Computed values

orthorhombic FHMgO (space group Pnma, No. 62)
functional: HSE06 hybrid DFT
computed band gap: 6.89 eV

CdGaSbS (space group R3m)
functional: AMSET without the carriers' screening of phonons (r2SCAN's bands fitted to HSE06's, with spin-orbit coupling)
mobility of electrons at 900 K by AMSET: 133 cm²/(V s)
peak power factor with electrons at 900 K by AMSET: 8.5 μW/(cm K²)
Seebeck coefficient with 10¹⁹ electrons per cm³ at 900 K by AMSET: -213 μV/K
peak figure of merit with electrons at 900 K for an assumed lattice: 0.53
mobility of electrons at 900 K by AMSET along the second-best axis: 116 cm²/(V s)
rate at which polar phonons scatter electrons in the pure crystal at 900 K: 67.5 per ps